DFT results

The (010) surface of CdZn4Se4Te (Imm2) (6.2 Å film) was studied in LDA, where its calculated smallest valence-to-conduction band gap at the same k-point equals 1.055 eV.
Within MACE-MPA-0 (machine-learned potential), NiIrBaSi2 (I-4m2, No. 119) is found to have a minimum optical phonon frequency ω_min at the Γ point (imaginary modes negative) of 82.42 cm-1.
Within r²SCAN, an ordered Zr0.8Ti0.2N(110) slab (I4/m, No. 87) (10.0 Å thin film) is found to have an electronic DOS in a window of about ±0.2 eV centered on the Fermi energy of 0.388 states/eV per atom.
A (100)-oriented slab of Al3Mn (t ≈ 9 Å, outermost Al atoms replaced with In) was studied in HISS (remark: doubtful), where its work function equals 4.2 eV.
Within GGA-PBEsol, oxygen on the nitrogen site in CoHgC4N4Se4 (P1, No. 1) (1-in-8 replacement) (remark: doubtful) is found to have a calculated largest energy gap near the Fermi level of 0.471 eV.
Within GGA-PBEsol, oxygen on the nitrogen site (next to 3 Al and 1 Sc) in Al2GaSc3N6 (Cm, No. 8) (x_O = 16.7%) is found to have a calculated largest energy gap near the Fermi level of 1.821 eV and a calculated energy of the lowest unoccupied state relative to the highest occupied state of 0.000 eV.
Within GGA-PBEsol, Ni7Pd3Fe2 (Cmmm, No. 65) is found to have a ρ_calc of 9.935 g/cm^3, an average nearest-neighbour interatomic distance of 2.493 Å, a lattice constant a of 5.148 Å, a cell length b of 15.47 Å, a lattice constant c of 3.534 Å and an average distance between Fe and its 12 nearest neighbours of 2.568 Å.
C substituting for Si in Ni2SiO4 (Fd-3m) (1 in 4) was studied in HSE, where its calculated largest energy gap near the Fermi level equals 4.273 eV, its calculated energy of the lowest unoccupied state relative to the highest occupied state equals 4.273 eV, its cell spin magnetic moment equals 16 μ_B and its maximum atom-resolved spin moment equals 1.705 μ_B.